- monoclinic Ta₃Nb₂C₅ (space group C2/m), -1.2% biaxial strain in the (010) plane: PBEsol maximum distance from Ta to its first-shell neighbors 2.217 Å, lattice strain perpendicular to the (010) planes 0.799 %